Simulation summary

At the RPBE//rev-vdW-DF2 level, dissociation of adsorbed SiH₂SiH₂ into 2 adsorbed SiH₂ on the Si-terminated tetragonal MoSi₂(112) surface shows a transition-state energy relative to the adsorbed reactant of 1.15 eV.
According to optB88-vdW//rev-vdW-DF2, the elementary step BF₃* + * → BF₂* + F* on Rh(111) (remark: the same calculation in rev-vdW-DF2 missed its lab check) has a transition-state energy relative to the adsorbed reactant of 1.07 eV and a transition-state level on the energy profile, with the gas-phase reactant as zero of 0.79 eV.
At the optB88-vdW//rev-vdW-DF2 level, dissociation of adsorbed cyclo[CCH₂CH₂CHCHCH₂CH₂CH] into cyclo[CCH₂CH₂CHCCH₂CH₂CH]* and H* on Ir(111) (remark: the same calculation in rev-vdW-DF2 missed its lab check) shows a transition-state energy relative to the adsorbed reactant of 0.25 eV.
According to rev-vdW-DF2, the elementary step CHCCH* + * → CHCC* + H* on Mo(321) (remark: this method missed its lab check) has a transition-state energy relative to the adsorbed reactant of 0.64 eV.
At the RPBE//rev-vdW-DF2 level, the decomposition of chemisorbed or physisorbed CoH(PF₂)(PF₃)₂ to surface-bound Co(PF₂)(PF₃)₂ and H on Al/Co-terminated CoAl(110) (remark: the program warned about an electronic state) shows a transition-state energy relative to the adsorbed reactant of 0.10 eV.
At the rev-vdW-DF2 level, the surface reaction NH₃_ads → NH₂_ads + H_ads on Ru(0001) with 2.0 × 10¹⁴ cm⁻² of preadsorbed CH₂CHCHCH₂ (slab area 1.02 × 10⁻¹⁴ cm² per cell) (remark: this method missed its lab check on clean surfaces' barriers) shows a transition-state energy relative to the adsorbed reactant of 1.06 eV, a transition-state energy relative to the separately adsorbed products of 1.44 eV and an ETS(covered) − ETS(clean), both relative to the gas phase of 0.26 eV.
At the optB88-vdW//rev-vdW-DF2 level, the elementary step SiBr₃N(CH₃)₂* + * → SiBr₂N(CH₃)₂* + Br* on tetragonal WSi₂(112) with Si termination (remark: the same calculation in rev-vdW-DF2 missed its lab check) shows a transition-state energy relative to the adsorbed reactant of 0.58 eV and a transition-state level on the energy profile, with the gas-phase reactant as zero of -0.54 eV.
At the RPBE//rev-vdW-DF2 level, SiI₂CH₃* → CH₃* + SiI₂* on Cu(111) (remark: the barrier may be too low, as DFT didn't follow the whole path) shows a transition-state energy relative to the adsorbed reactant of 1.58 eV.
At the r²SCAN+rVV10//rev-vdW-DF2 level, the reaction CH3C(C)(CH2)NH2* → CH3C(CH2)NH2* + C* on Mo/N-terminated β-Mo2N(001) (remark: the same calculation in rev-vdW-DF2 missed its lab check) shows a transition-state energy relative to the adsorbed reactant of 0.81 eV.
According to rev-vdW-DF2, C₂H₂* → CHC* + H* on Al-precovered Al/Ni-terminated NiAl(110) (12.8 Al/nm²) (slab area 0.94 × 10⁻¹⁴ cm² per cell) (remark: this method missed its lab check on clean surfaces' barriers; the barrier may be too high, as the path starts above the reactants' lowest state) has a transition-state energy relative to the adsorbed reactant of 1.47 eV, a transition-state level on the energy profile, with the gas-phase reactant as zero of -0.48 eV and an ETS(covered) − ETS(clean), both relative to the gas phase of 0.25 eV.
According to optB88-vdW//rev-vdW-DF2, the breakup of surface-bound CH₃CH₂CH₃ into surface-bound CH₃CHCH₃ and H fragments on (021)-oriented, Si-terminated C49 TiSi₂ (crystal axes chosen so that a < c < b) (remark: the same calculation in rev-vdW-DF2 missed its lab check) has a transition-state energy relative to the adsorbed reactant of 1.49 eV and a transition-state level on the energy profile, with the gas-phase reactant as zero of 1.14 eV.
At the r²SCAN+rVV10//rev-vdW-DF2 level, the elementary step WOF₃* + * → WF₃* + O* on W(110) (remark: the same calculation in rev-vdW-DF2 missed its lab check; the barrier may be too low, as DFT didn't follow the whole path) shows a transition-state energy relative to the adsorbed reactant of 0.66 eV.